Relaxed structures from a DFT study of interstitial Ru in InAl3As4 (P-43m)

They can include metastable forms and reference structures, such as a clean host or a free molecule. Learned potentials proposed many of the starting structures, and made any amorphous part.

A periodic cell (Al18As24In6Ru, charge +2), relaxed in r2SCAN with forces of up to 0.10 eV/Å left:
49
Lattice="-5.7807 -5.7807 5.7807 -5.7807 5.7807 5.7807 -5.7807 0 -11.5614" pbc="T T T"
As -7.282 -1.492 -10.015
As -7.295 1.516 -7.249
Al -8.778 -2.801 -5.837
In -5.774 0.001 -5.774
Al -8.708 2.922 -5.781
As -10.026 -4.272 -4.265
As -7.297 -1.551 -4.263
As -13.066 -1.485 -4.254
As -10.077 1.515 -4.266
Al -11.58 -2.885 -2.873
Al -8.685 0.02 -2.893
Al -2.875 0.034 -2.874
Al -11.574 2.891 -2.86
Al -5.704 -2.8 -2.801
As -10.006 -1.55 -1.559
As -7.259 -4.265 -1.535
As -4.234 -1.444 -1.451
As -7.301 1.519 -1.509
As -10.093 4.254 -1.469
As -13.121 1.523 -1.418
In -11.474 -0.106 -0.114
Al -8.68 -2.889 0.006
In -5.794 0.027 0.014
Al -8.695 2.896 0.001
As -10.07 -4.265 1.515
As -7.312 -1.488 1.492
As -13.085 -1.424 1.52
Ru -13.077 1.508 1.512
As -10.148 1.519 1.52
As -4.286 1.521 1.512
As -7.318 4.289 1.498
Al -11.553 -2.858 2.916
Al -5.811 -2.878 2.886
Al -8.714 -0.017 2.905
Al -2.901 0.031 2.898
Al -5.814 2.884 2.876
Al -14.518 -0.047 2.974
As -4.334 -1.445 4.244
As -7.261 -4.263 4.31
As -10.036 -1.528 4.292
As -7.332 1.519 4.261
As -4.303 4.251 4.262
Al -8.66 -2.895 5.81
In -11.519 -0.043 5.788
In -5.824 0.033 5.779
Al -8.661 2.901 5.805
In -5.769 5.736 5.769
As -10.066 1.523 7.299
Al -8.715 -0.02 8.697

A periodic cell (Al18As24In6Ru, charge +4), relaxed in r2SCAN:
49
Lattice="-5.7807 -5.7807 5.7807 -5.7807 5.7807 5.7807 -5.7807 0 -11.5614" pbc="T T T"
As -7.281 -1.505 -10.004
Al -8.676 0.02 -8.661
As -7.299 1.507 -7.255
Al -8.773 -2.77 -5.839
In -5.754 0.019 -5.783
Al -8.715 2.915 -5.781
As -9.992 -4.277 -4.281
As -13.066 -1.486 -4.26
As -7.286 -1.539 -4.265
As -10.086 1.509 -4.271
Al -11.605 -2.885 -2.876
Al -8.684 0.036 -2.897
Al -2.861 0.056 -2.883
Al -11.566 2.886 -2.858
Al -5.715 -2.738 -2.774
As -9.981 -1.577 -1.589
As -7.235 -4.254 -1.545
As -7.306 1.526 -1.506
As -10.097 4.251 -1.468
As -4.191 -1.409 -1.423
As -13.122 1.513 -1.41
In -11.482 -0.135 -0.13
Al -8.674 -2.88 0.02
In -5.824 0.03 0.011
Al -8.706 2.905 0.004
As -10.064 -4.26 1.521
As -7.316 -1.482 1.51
As -13.074 -1.442 1.507
Ru -13.079 1.488 1.512
As -10.184 1.524 1.529
As -4.268 1.537 1.526
As -7.33 4.292 1.5
Al -11.551 -2.858 2.922
Al -5.802 -2.879 2.888
Al -8.738 -0.021 2.91
Al -5.849 2.877 2.871
Al -14.504 -0.067 2.978
As -4.339 -1.44 4.232
As -7.246 -4.258 4.318
As -10.046 -1.533 4.298
As -7.348 1.512 4.257
As -4.303 4.235 4.254
Al -8.654 -2.893 5.793
In -11.517 -0.053 5.795
In -5.822 0.032 5.77
Al -8.659 2.884 5.809
In -5.785 5.711 5.77
As -10.068 1.525 7.305
Al -8.721 -0.028 8.69

A periodic cell (Al18As24In6Ru, charge +4, atomic moments summing to 1.6 μB), relaxed in r2SCAN with forces of up to 0.16 eV/Å left:
49
Lattice="-5.7807 -5.7807 5.7807 -5.7807 5.7807 5.7807 -5.7807 0 -11.5614" pbc="T T T"
As -7.331 -1.555 -9.99
As -7.283 1.474 -7.288
Al -8.674 -2.804 -5.785
In -5.793 -0.001 -5.752
Al -8.665 2.798 -5.788
As -10.043 -4.323 -4.269
As -7.269 -1.52 -4.263
As -10.054 1.472 -4.282
Al -5.768 -2.886 -2.873
Al -8.632 0.003 -2.912
Al -2.916 -0.002 -2.891
Al -11.448 2.938 -2.945
Al -11.652 -2.849 -2.849
Al -5.634 2.813 -2.817
As -10.011 -1.549 -1.565
As -7.258 -4.255 -1.489
As -15.789 -1.453 -1.508
As -4.276 -1.488 -1.504
As -13.103 1.466 -1.523
As -7.292 1.544 -1.535
As -10.074 4.266 -1.454
Al -8.638 -2.882 0.004
Ru -14.433 0.002 -0.001
In -11.361 -0.027 0.006
In -5.78 0.014 -0.009
In -0.2 -0.045 -0.023
Al -8.646 2.898 0.005
As -10.037 -4.273 1.464
As -13.115 -1.46 1.523
As -7.281 -1.483 1.498
As -10.023 1.533 1.529
As -4.263 1.535 1.526
As -7.296 4.317 1.502
Al -5.914 2.808 2.798
Al -5.798 -2.887 2.868
Al -8.639 0.002 2.887
Al -2.927 0.002 2.913
Al -14.45 0.006 3.038
As -7.32 -4.252 4.248
As -10.036 -1.468 4.273
As -4.299 -1.519 4.258
As -7.298 1.519 4.313
In -5.773 -0.001 5.748
Al -8.688 -2.886 5.771
In -11.562 -0.012 5.769
Al -8.705 2.896 5.777
As -7.268 -1.516 7.236
As -10.094 1.521 7.261
Al -8.674 0.006 8.509

A periodic cell (Al18As24In6Ru, atomic moments summing to 1.7 μB), relaxed in r2SCAN:
49
Lattice="-5.7807 -5.7807 5.7807 -5.7807 5.7807 5.7807 -5.7807 0 -11.5614" pbc="T T T"
As -7.3 1.514 -7.277
Al -8.718 -2.842 -5.795
In -5.781 0.016 -5.78
Al -8.688 2.892 -5.777
As -10.094 -4.267 -4.264
As -7.3 -1.456 -4.262
As -10.082 1.519 -4.27
Al -11.59 -2.884 -2.889
Al -8.679 0.039 -2.886
Al -2.887 0.018 -2.88
Al -11.58 2.897 -2.876
Al -5.786 2.892 -2.875
Al -5.766 -2.844 -2.849
As -7.292 -4.266 -1.467
As -10.028 -1.529 -1.538
As -4.266 -1.478 -1.481
As -13.089 1.515 -1.493
As -7.295 1.52 -1.483
As -10.073 4.269 -1.486
In -11.508 -0.075 -0.056
Al -8.676 -2.884 0.021
In -5.795 0.009 0.012
Al -8.682 2.9 0.017
As -10.061 -4.267 1.519
As -13.081 -1.521 1.517
As -7.296 -1.492 1.517
As -1.519 -1.496 1.519
Ru -13.089 1.533 1.517
As -10.068 1.515 1.52
As -4.289 1.516 1.511
As -7.295 4.285 1.519
Al -5.797 -2.884 2.895
Al -14.486 -0.017 2.924
Al -8.686 0.007 2.904
Al -2.899 0.018 2.891
Al -5.798 2.892 2.899
As -7.287 -4.268 4.291
As -10.056 -1.507 4.282
As -4.302 -1.476 4.267
As -7.303 1.515 4.29
As -4.287 4.271 4.277
Al -8.679 -2.887 5.791
In -11.557 -0.012 5.786
In -5.801 0.01 5.791
Al -8.679 2.897 5.8
In -5.785 5.768 5.782
As -7.305 -1.491 7.293
As -10.072 1.513 7.294
Al -8.691 0.006 8.685

A periodic cell (Al18As24In6Ru, charge -2), relaxed in r2SCAN with forces of up to 0.11 eV/Å left:
49
Lattice="-5.7807 -5.7807 5.7807 -5.7807 5.7807 5.7807 -5.7807 0 -11.5614" pbc="T T T"
As -7.26 -1.479 -10.059
Al -8.668 -0.014 -8.634
As -10.04 -1.545 -7.253
As -7.346 1.539 -7.231
Al -8.668 -3.056 -5.78
In -5.795 -0.022 -5.821
Al -8.67 3.077 -5.782
In -11.536 -0.018 -5.747
As -7.294 -1.545 -4.315
As -9.998 1.544 -4.328
As -10.15 -4.149 -4.187
Al -8.67 -0.014 -2.937
Al -2.857 -0.012 -2.883
Al -5.681 2.822 -2.869
Al -11.457 2.942 -2.944
Al -11.676 -2.836 -2.835
Al -14.478 0.032 -2.701
As -7.287 -4.289 -1.57
As -12.979 1.616 -1.6
As -9.989 4.352 -1.575
As -10.074 -1.482 -1.512
As -4.25 -1.523 -1.502
As -7.277 1.478 -1.525
Al -8.669 -2.9 -0.056
Al -8.689 2.901 -0.064
In -17.258 0.005 -0.005
Ru -14.445 -0.013 0.015
In -11.633 -0.002 -0.004
In -5.778 -0.025 -0.003
As -10.009 -4.326 1.467
As -7.308 -1.521 1.495
As -10.057 1.51 1.465
As -4.283 1.481 1.518
As -7.303 4.265 1.461
As -12.971 -1.609 1.61
Al -14.428 0.038 2.679
Al -5.791 -2.879 2.912
Al -8.702 -0.009 2.873
Al -5.881 2.825 2.864
Al -11.553 2.898 2.869
As -4.361 4.176 4.163
As -7.283 -4.276 4.309
As -10.038 -1.514 4.31
As -7.331 1.453 4.309
Al -8.654 -2.88 5.834
In -11.562 0.032 5.775
Al -8.671 2.882 5.833
As -7.349 -1.427 7.341
As -10.062 1.497 7.343

A periodic cell (Al18As24In6Ru, charge -1, atomic moments summing to 0.9 μB), relaxed in r2SCAN with forces of up to 0.10 eV/Å left:
49
Lattice="-5.7807 -5.7807 5.7807 -5.7807 5.7807 5.7807 -5.7807 0 -11.5614" pbc="T T T"
As -7.275 1.476 -7.354
As -10.051 4.252 -7.252
Al -8.737 -2.741 -5.801
In -5.733 0.037 -5.822
Al -8.714 2.728 -5.817
As -10.035 -4.211 -4.254
As -7.295 -1.336 -4.271
As -10.15 1.48 -4.265
As -13.068 4.257 -4.267
Al -11.556 -2.857 -2.884
Al -2.827 0.008 -2.875
Al -8.712 0.055 -2.859
Al -5.758 -2.744 -2.841
Al -14.461 0.016 -2.839
Al -5.745 2.725 -2.848
Al -11.569 2.901 -2.83
As -9.991 4.324 -1.563
As -7.29 -4.218 -1.525
As -10.11 -1.446 -1.461
As -4.24 -1.437 -1.455
As -13.109 1.546 -1.433
As -7.308 1.479 -1.417
Al -8.689 -2.866 -0.023
Al -8.714 2.91 0.012
In -17.296 0.006 0.055
In -5.806 -0.013 0.064
In -11.717 -0.117 0.15
As -9.981 -4.309 1.506
As -13.063 -1.878 1.502
As -7.315 -1.517 1.53
As -4.288 1.526 1.508
As -10.128 1.552 1.526
Ru -13.121 1.775 1.549
As -7.276 4.274 1.509
Al -14.263 -0.076 2.703
Al -2.888 0.005 2.842
Al -5.799 -2.891 2.898
Al -8.727 0.016 2.869
Al -5.787 2.899 2.906
As -4.326 -1.433 4.237
As -7.259 -4.272 4.321
As -10.081 -1.525 4.256
As -7.33 1.515 4.266
In -11.585 0.012 5.74
Al -8.689 -2.876 5.783
In -5.861 -0.001 5.783
Al -8.681 2.89 5.801
As -7.326 -1.497 7.304
As -10.076 1.498 7.296

A periodic cell (Al18As24In6Ru, charge +1, atomic moments summing to 0.9 μB), relaxed in r2SCAN:
49
Lattice="-5.7807 -5.7807 5.7807 -5.7807 5.7807 5.7807 -5.7807 0 -11.5614" pbc="T T T"
As -7.313 -1.515 -9.998
As -7.333 1.511 -7.228
Al -8.817 -2.832 -5.775
In -5.787 -0.008 -5.775
Al -8.717 2.931 -5.752
In -11.594 0.028 -5.746
As -7.303 -1.539 -4.264
As -10.155 -4.272 -4.25
As -10.082 1.521 -4.235
Al -11.646 -2.886 -2.864
Al -8.676 0.01 -2.885
Al -2.883 0.026 -2.899
Al -14.5 0.002 -2.829
Al -11.591 2.885 -2.821
As -7.266 -4.266 -1.556
As -10.039 -1.546 -1.562
As -4.239 -1.482 -1.496
As -7.262 1.517 -1.533
As -10.074 4.256 -1.466
As -13.124 1.52 -1.38
Al -8.672 -2.888 -0.028
In -11.416 -0.057 -0.046
In -5.77 0.009 -0.015
In -0.055 -0.033 0.012
Al -8.619 2.907 -0.015
As -10.06 -4.262 1.488
As -7.28 -1.509 1.47
As -13.086 -1.42 1.519
Ru -13.105 1.509 1.496
As -9.978 1.512 1.498
As -4.289 1.514 1.509
As -7.271 4.311 1.488
Al -5.81 -2.891 2.888
Al -11.542 -2.849 2.881
Al -14.556 -0.009 2.934
Al -8.631 -0.014 2.895
Al -2.92 0.02 2.913
Al -11.463 2.909 2.892
Al -5.798 2.896 2.886
As -7.297 -4.265 4.293
As -10.022 -1.507 4.262
As -4.346 -1.464 4.27
As -7.293 1.52 4.286
As -4.319 4.272 4.297
Al -8.677 -2.883 5.802
In -11.511 -0.012 5.754
Al -8.668 2.895 5.803
As -7.325 -1.47 7.321
As -10.064 1.52 7.302

A periodic cell (Al18As24In6Ru, charge +3, atomic moments summing to 0.7 μB), relaxed in r2SCAN:
49
Lattice="-5.7807 -5.7807 5.7807 -5.7807 5.7807 5.7807 -5.7807 0 -11.5614" pbc="T T T"
As -7.283 -1.501 -10.011
As -7.297 1.51 -7.257
Al -8.776 -2.775 -5.837
In -5.76 0.019 -5.784
Al -8.715 2.915 -5.788
As -10 -4.273 -4.268
As -13.065 -1.477 -4.259
As -7.289 -1.538 -4.264
As -10.083 1.513 -4.272
Al -11.601 -2.877 -2.878
Al -8.686 0.037 -2.895
Al -2.864 0.044 -2.874
Al -11.568 2.893 -2.862
Al -5.714 -2.757 -2.781
As -9.987 -1.565 -1.579
As -7.249 -4.261 -1.543
As -7.303 1.52 -1.503
As -10.095 4.252 -1.465
As -4.209 -1.432 -1.436
As -13.117 1.519 -1.412
In -11.483 -0.134 -0.129
Al -8.678 -2.883 0.018
In -5.804 0.028 0.017
Al -8.699 2.903 0.006
As -10.066 -4.265 1.521
As -7.312 -1.485 1.497
As -13.076 -1.441 1.511
Ru -13.074 1.501 1.509
As -10.176 1.517 1.52
As -4.28 1.527 1.516
As -7.325 4.29 1.502
Al -11.548 -2.862 2.927
Al -5.812 -2.878 2.889
Al -8.724 -0.025 2.909
Al -2.901 0.025 2.893
Al -5.83 2.881 2.873
Al -14.509 -0.07 2.974
As -4.334 -1.444 4.235
As -7.255 -4.255 4.32
As -10.041 -1.53 4.298
As -7.34 1.514 4.253
As -4.304 4.246 4.261
Al -8.659 -2.89 5.811
In -11.515 -0.053 5.801
In -5.824 0.033 5.77
Al -8.655 2.886 5.809
In -5.785 5.721 5.767
As -10.069 1.527 7.303
Al -8.721 -0.025 8.694

A periodic cell (Al18As24In6Ru, charge -1, atomic moments summing to 0.8 μB), relaxed in r2SCAN with forces of up to 0.11 eV/Å left:
49
Lattice="-5.7807 -5.7807 5.7807 -5.7807 5.7807 5.7807 -5.7807 0 -11.5614" pbc="T T T"
Al -8.644 0.027 -8.648
As -7.286 1.539 -7.254
As -9.964 -1.516 -7.241
In -11.518 -0.035 -5.77
In -5.776 -0.013 -5.825
Al -8.695 -3.006 -5.654
Al -8.659 2.881 -5.73
As -10.542 -4.446 -4.522
As -13.046 -1.481 -4.238
As -7.232 -1.448 -4.181
As -10.054 1.505 -4.248
As -13.096 4.225 -4.237
Ru -8.998 -3.233 -3.236
Al -11.51 -2.923 -2.894
Al -14.431 0.042 -2.902
Al -2.909 0.053 -2.92
Al -11.535 2.893 -2.854
Al -5.731 -2.845 -2.843
Al -8.614 0.065 -2.838
As -9.96 -1.456 -1.452
As -4.197 -1.478 -1.481
As -13.07 1.526 -1.484
As -7.243 1.572 -1.457
As -10.005 4.31 -1.531
As -7.24 -4.18 -1.441
In -11.591 -0.012 0.008
In -5.768 -0.014 -0.015
Al -8.682 2.918 0.019
Al -8.622 -2.839 0.07
As -10.085 -4.251 1.486
As -13.092 -1.477 1.545
As -10.066 1.52 1.514
As -4.249 1.481 1.477
As -7.29 4.285 1.531
As -7.239 -1.458 1.576
Al -14.507 0.144 2.795
Al -11.548 -2.852 2.9
Al -5.723 -2.85 2.937
Al -8.65 0.053 2.91
Al -5.753 2.852 2.854
As -7.307 -4.244 4.231
As -4.207 4.204 4.201
As -10.013 -1.488 4.281
As -7.246 1.516 4.307
In -5.974 5.504 5.519
Al -8.628 -2.873 5.814
In -11.568 -0.032 5.775
Al -8.672 2.863 5.815
As -10.087 1.499 7.291

A periodic cell (Al18As24In6Ru, charge -1, atomic moments summing to 0.9 μB), relaxed in r2SCAN:
49
Lattice="-5.7807 -5.7807 5.7807 -5.7807 5.7807 5.7807 -5.7807 0 -11.5614" pbc="T T T"
Al -8.613 0.009 -8.65
As -10.019 -1.477 -7.283
As -7.227 1.492 -7.247
As -10.029 4.227 -7.227
Al -8.655 -2.885 -5.766
In -11.541 0.026 -5.789
In -5.753 -0.035 -5.719
Al -8.634 2.851 -5.742
As -10.026 -4.305 -4.275
As -12.984 -1.547 -4.278
As -13.045 4.29 -4.283
As -7.267 -1.537 -4.223
As -10.033 1.491 -4.24
Al -11.503 -2.919 -2.87
Al -8.634 -0.003 -2.859
Al -2.768 0.084 -2.92
Al -11.569 2.876 -2.885
Al -14.356 -0.136 -2.817
Al -5.772 -2.91 -2.748
As -4.212 -1.398 -1.651
As -7.377 -4.324 -1.527
As -10.038 -1.494 -1.492
As -13.046 1.482 -1.474
As -7.254 1.509 -1.46
As -10.068 4.228 -1.473
Al -8.651 -2.889 -0.007
Ru -5.502 -2.778 0.044
In -11.515 0.011 0.042
In -5.675 0.035 0.028
Al -8.643 2.895 0.048
As -10.03 -4.266 1.516
As -13.027 -1.53 1.515
As -7.334 -1.466 1.479
As -4.214 1.539 1.543
As -7.213 4.312 1.492
As -10.048 1.524 1.559
Al -5.653 -2.835 2.763
Al -11.528 -2.895 2.928
Al -14.47 -0.085 2.887
Al -8.649 0.037 2.935
Al -5.768 2.896 2.913
As -7.185 -4.194 4.239
As -10.025 -1.492 4.302
As -7.297 1.558 4.328
In -5.77 -5.762 5.761
Al -8.622 -2.888 5.774
In -11.484 0.088 5.781
Al -8.777 2.922 5.856
As -9.902 1.405 7.45

A periodic cell (Al18As24In6Ru, charge -2), relaxed in r2SCAN with forces of up to 0.13 eV/Å left:
49
Lattice="-5.7807 -5.7807 5.7807 -5.7807 5.7807 5.7807 -5.7807 0 -11.5614" pbc="T T T"
As -7.272 1.473 -7.274
As -10.08 -1.486 -7.244
Al -8.671 -2.912 -5.799
In -5.786 -0.044 -5.755
Al -8.699 2.886 -5.814
As -10.006 -4.347 -4.281
As -10.069 1.487 -4.29
As -7.312 -1.532 -4.247
As -13.011 -1.658 -4.065
Al -8.704 -0.012 -2.874
Al -5.864 2.827 -2.894
Al -11.559 2.875 -2.882
Al -11.441 -2.969 -2.84
Al -5.795 -2.895 -2.84
Al -2.893 -0.02 -2.822
As -15.803 -1.446 -1.529
As -13.088 1.48 -1.542
As -7.323 1.458 -1.452
As -10.039 4.243 -1.477
As -7.277 -4.302 -1.441
As -4.26 -1.559 -1.447
As -10.026 -1.524 -1.435
In -11.577 0.016 0.009
In -5.765 -0.035 0.048
Al -8.648 -2.902 0.079
Al -8.677 2.872 0.073
As -10.066 -4.316 1.539
As -13.087 -1.533 1.484
As -4.244 1.524 1.486
As -7.276 4.278 1.543
As -7.337 -1.454 1.582
As -10.073 1.486 1.574
Al -14.418 -0.031 2.926
Al -2.904 -0.014 2.888
Al -5.704 2.913 2.885
Al -5.885 -2.85 2.992
Al -8.694 0.017 3.063
As -10.129 -1.591 4.186
As -7.224 1.57 4.237
As -7.361 -4.244 4.367
Al -8.687 -2.716 5.836
In -11.485 -0.035 5.822
Al -8.66 2.741 5.828
In -5.814 5.757 5.78
Ru -8.636 -0.117 5.949
In -5.884 -0.058 5.857
As -7.3 4.237 7.299
As -10.169 1.629 7.373
Al -8.686 0.025 8.509

A periodic cell (Al18As24In6Ru, charge -2), relaxed in r2SCAN:
49
Lattice="-5.7807 -5.7807 5.7807 -5.7807 5.7807 5.7807 -5.7807 0 -11.5614" pbc="T T T"
As -7.278 -1.506 -10.027
Al -8.635 -0.007 -8.626
As -9.997 -1.54 -7.256
As -7.215 1.475 -7.254
As -10.042 4.192 -7.268
Al -8.54 -2.936 -5.772
Al -8.632 2.832 -5.772
In -11.513 -0.061 -5.741
In -5.781 -0.099 -5.696
In -11.504 5.721 -5.742
As -9.994 -4.307 -4.292
As -10.063 1.524 -4.313
As -13.008 -1.588 -4.248
As -7.291 -1.554 -4.191
Al -11.473 -2.943 -2.86
Al -14.421 -0.116 -2.879
Al -11.525 2.898 -2.891
Al -2.854 -0.005 -2.839
Al -5.717 2.844 -2.845
Al -9.502 0.884 -1.984
As -13.145 1.45 -1.595
As -7.217 -4.308 -1.48
As -9.939 -1.565 -1.536
As -4.228 -1.546 -1.481
As -9.964 4.415 -1.502
As -7.177 1.536 -1.41
Ru -10.935 2.27 -0.563
Al -8.624 -2.938 0.012
In -11.57 -0.217 0.037
In -5.75 -0.067 0.018
Al -8.613 2.896 0.048
As -10.013 -4.302 1.53
As -7.22 -1.585 1.54
As -4.265 1.455 1.544
As -13.068 -1.595 1.576
As -9.94 1.421 1.647
As -7.257 4.273 1.578
Al -5.704 -2.95 2.932
Al -8.618 -0.105 2.923
Al -14.386 0.003 2.886
Al -11.505 2.84 2.854
Al -5.786 2.832 2.928
As -7.23 -4.312 4.328
As -10.001 -1.57 4.338
As -7.259 1.429 4.321
Al -8.632 -2.958 5.833
In -11.541 -0.053 5.803
Al -8.634 2.848 5.815
As -10.015 1.434 7.305

A periodic cell (Al18As24In6Ru, charge -2, atomic moments summing to 1.2 μB), relaxed in r2SCAN with forces of up to 0.13 eV/Å left:
49
Lattice="-5.7807 -5.7807 5.7807 -5.7807 5.7807 5.7807 -5.7807 0 -11.5614" pbc="T T T"
Al -8.643 -0.014 -8.635
As -9.999 -1.543 -7.263
As -7.237 1.479 -7.258
As -10.027 4.232 -7.283
In -11.523 -0.073 -5.767
Al -8.635 2.845 -5.789
Al -8.572 -2.904 -5.718
In -5.828 -0.059 -5.665
In -11.509 5.717 -5.743
As -10.031 1.494 -4.351
As -10.006 -4.317 -4.277
As -13.063 4.258 -4.25
As -13.004 -1.57 -4.235
As -7.342 -1.505 -4.144
Al -11.451 2.904 -2.952
Al -11.481 -2.966 -2.852
Al -14.415 -0.069 -2.892
Al -2.85 -0.005 -2.836
Al -5.718 2.834 -2.838
Al -9.49 0.829 -2.027
As -9.921 -1.61 -1.541
As -4.231 -1.537 -1.491
As -13.128 1.434 -1.468
As -10.057 4.439 -1.525
As -7.175 1.511 -1.423
Ru -10.944 2.199 -0.607
Al -8.614 -2.971 0.013
In -5.732 -0.065 0.029
Al -8.633 2.861 0.008
In -11.469 -0.311 0.116
As -10.015 -4.306 1.534
As -7.225 -1.577 1.535
As -4.253 1.47 1.537
As -7.282 4.264 1.549
As -13.091 -1.609 1.603
As -10.001 1.409 1.666
Al -5.707 -2.935 2.925
Al -8.583 -0.086 2.937
Al -14.38 0.034 2.916
Al -11.547 2.873 2.86
Al -5.77 2.866 2.909
As -7.222 -4.309 4.324
As -9.986 -1.559 4.323
As -12.972 1.469 4.313
As -7.237 1.458 4.312
Al -8.619 -2.936 5.828
In -11.518 -0.069 5.809
Al -8.638 2.869 5.791
As -10.007 1.454 7.294

A periodic cell (Al18As24In6Ru, charge -1, atomic moments summing to 0.9 μB), relaxed in r2SCAN with forces of up to 0.14 eV/Å left:
49
Lattice="-5.7807 -5.7807 5.7807 -5.7807 5.7807 5.7807 -5.7807 0 -11.5614" pbc="T T T"
Al -8.664 -0.014 -8.669
As -7.293 1.494 -7.28
Al -8.676 -2.924 -5.821
In -5.765 -0.001 -5.793
Al -8.643 2.907 -5.768
As -10.066 -4.29 -4.299
As -7.284 -1.55 -4.335
As -10.082 1.5 -4.326
Al -8.77 -0.12 -3.01
Al -11.583 -2.92 -2.906
Al -2.926 0.063 -2.865
Al -11.541 2.895 -2.89
Al -5.754 2.863 -2.813
As -7.523 1.434 -1.699
As -7.291 -4.28 -1.519
As -10.089 -1.555 -1.517
As -15.808 -1.495 -1.506
As -4.296 -1.491 -1.509
As -13.054 1.493 -1.533
As -10.037 4.273 -1.499
Ru -6.062 2.777 -0.344
In -5.799 0.065 -0.052
Al -8.666 -2.896 -0.002
In -11.547 0.002 -0.006
Al -8.58 2.893 0.005
As -10.073 -4.257 1.495
As -13.023 -1.508 1.516
As -7.281 -1.471 1.469
As -10.052 1.54 1.473
As -4.253 1.535 1.532
As -7.313 4.333 1.608
Al -8.651 0.072 2.844
Al -5.8 -2.888 2.852
Al -14.45 -0.013 2.872
Al -11.562 2.881 2.88
Al -5.776 2.927 2.878
As -9.942 -1.458 4.228
As -7.29 -4.25 4.286
As -4.289 -1.518 4.252
As -7.276 1.541 4.26
In -11.588 -0.053 5.738
In -5.811 -0.005 5.738
Al -8.689 -2.867 5.765
Al -8.689 2.896 5.771
In -5.789 5.773 5.75
As -7.284 -1.502 7.278
As -10.079 1.492 7.253
As -7.282 4.274 7.276
Al -8.672 0.011 8.645

A periodic cell (Al18As24In6Ru, charge -1, atomic moments summing to 0.8 μB), relaxed in r2SCAN with forces of up to 0.13 eV/Å left:
49
Lattice="-5.7807 -5.7807 5.7807 -5.7807 5.7807 5.7807 -5.7807 0 -11.5614" pbc="T T T"
As -7.326 1.469 -7.306
Al -8.703 -2.913 -5.776
In -5.847 -0.03 -5.77
Al -8.695 2.851 -5.782
As -10.097 -4.322 -4.301
As -7.324 -1.541 -4.251
As -10.088 1.47 -4.285
Al -11.584 -2.935 -2.904
Al -3.009 -0.097 -2.914
Al -8.704 -0.015 -2.886
Al -11.565 2.882 -2.896
Al -5.777 2.851 -2.888
As -7.306 -4.264 -1.549
As -15.822 -1.503 -1.484
As -10.098 -1.53 -1.519
As -13.106 1.501 -1.534
As -7.38 1.563 -1.517
As -10.094 4.274 -1.481
As -4.362 -1.209 -1.188
Al -8.71 -2.925 -0.021
In -11.691 -0.075 -0.047
In -0.07 -0.034 -0.026
Al -8.746 2.909 0.09
In -6.048 0.144 0.16
As -10.061 1.328 1.402
As -10.094 -4.307 1.472
As -13.111 -1.558 1.533
As -7.345 -1.589 1.543
As -4.253 1.472 1.501
As -7.199 4.236 1.504
Al -2.889 -0.072 2.847
Al -5.765 -2.954 2.861
Al -14.49 -0.016 2.898
Al -8.713 -0.046 2.892
Al -11.494 2.928 2.908
Al -5.701 2.874 2.887
Ru -9.107 3.115 2.975
As -7.308 -4.33 4.199
As -7.252 1.472 4.206
As -10.079 -1.542 4.287
As -4.283 -1.549 4.253
Al -8.76 2.876 5.643
Al -8.67 -2.957 5.732
In -11.59 0.013 5.727
In -5.803 -0.052 5.767
As -10.047 1.469 7.232
As -7.306 4.189 7.243
As -7.31 -1.556 7.268
Al -8.692 -0.027 8.635

A periodic cell (Al18As24In6Ru, charge -2), relaxed in r2SCAN with forces of up to 0.14 eV/Å left:
49
Lattice="-5.7807 -5.7807 5.7807 -5.7807 5.7807 5.7807 -5.7807 0 -11.5614" pbc="T T T"
Al -7.863 -0.815 -7.843
As -7.298 1.585 -7.278
Al -8.759 -2.901 -5.802
Al -8.695 2.925 -5.779
In -5.698 0.198 -5.737
As -10.098 -4.272 -4.263
As -10.072 1.514 -4.292
As -7.399 -1.506 -4.188
Al -11.621 2.881 -2.954
Al -11.594 -2.853 -2.905
Al -5.826 -2.829 -2.89
Al -2.887 0.016 -2.864
Al -8.66 0.078 -2.897
As -9.963 4.257 -1.591
As -7.292 -4.241 -1.496
As -10.053 -1.471 -1.538
As -4.313 -1.466 -1.516
As -13.145 1.379 -1.526
As -7.267 1.528 -1.468
Ru -12.232 3.588 -0.657
Al -8.667 -2.826 -0.026
In -11.585 -0.029 -0.014
Al -8.668 2.935 -0.013
In -5.698 0.11 0.065
As -13.094 -1.475 1.529
As -7.302 -1.434 1.464
As -10.109 1.554 1.478
As -7.303 4.299 1.52
As -9.999 -4.18 1.566
As -4.178 1.482 1.607
Al -5.752 2.874 2.831
Al -5.851 -2.863 2.859
Al -11.593 -2.844 2.918
Al -8.703 0.04 2.868
Al -14.483 0.067 2.905
As -7.309 1.53 4.242
As -7.315 -4.242 4.282
As -10.072 -1.465 4.275
As -4.386 -1.549 4.28
As -4.313 4.298 4.267
Al -8.714 2.905 5.73
In -5.804 -5.762 5.777
Al -8.748 -2.891 5.818
In -11.603 0.009 5.773
In -5.801 0.028 5.755
As -7.311 4.245 7.189
As -7.312 -1.466 7.254
As -10.11 1.539 7.254
Al -8.74 0.01 8.621
